Task: estimate the the study of a defect (r2SCAN, against HSE06's band edges) result for interstitial silver in ordered Mg0.5Hg0.5SiP2 (space group I-4).
Answer: defect formation energy at mid-gap under the most favorable growth conditions 1.70 eV and formation energy of the interstitial with the Fermi level at midgap, referenced to the pure element 1.67 eV

Q: What does r²SCAN give for Er3CuAl3Si2 (10-10) (space group P-62m)?
A: The surface energy is 1.33 J m⁻².

Q: What does r²SCAN give for Ti4In2C (space group I4_1/amd)?
A: The ρ is 6.29 g cm⁻³, the energy above the lowest-energy combination of other phases is 29 meV per atom, the atomisation energy per atom is 4.97 eV per atom and the density of states at the Fermi level is 0.41 per eV per atom.

Task: estimate the r2SCAN+rVV10 result for CsUF6 (space group R-3).
Answer: shear modulus of elasticity 9 GPa and modulus of elasticity 22 GPa

Q: What does r2SCAN+rVV10, against HSE06's band edges give for lithium on the ruthenium site in RuC4O4 (space group Ibam)?
A: The acceptor level above the VBM is 1.69 eV and the deepest defect level measured from the nearest band edge is 1.42 eV.

Task: estimate the PBEsol result for Ni7Cu3 (space group R-3m).
Answer: bulk modulus B 211 GPa

Task: estimate the HSE06 result for Ag8Zn4Sc3NbF28 (space group P1).
Answer: calculated E_gap 2.03 eV

Q: What does G0W0 with spin-orbit coupling give for YIn7N8 (space group Cm)?
A: The calculated E_gap is 0.91 eV.